Computed values

According to HSE06-D3(BJ)//r²SCAN+rVV10, (1,3-cyclohexadiene)(methylcyclopentadienyl)iridium adsorbed on SiOCH, modeled as methylated amorphous SiO2 with 2.8 Si-CH3 and 1.4 OH per nm² (1.45 nm² of surface per supercell) (remark: not checked against measurements; one patch of a glass that a learned potential made; the slab may have a lower form) has a molecular adsorption energy (negative if bound) of -0.91 eV.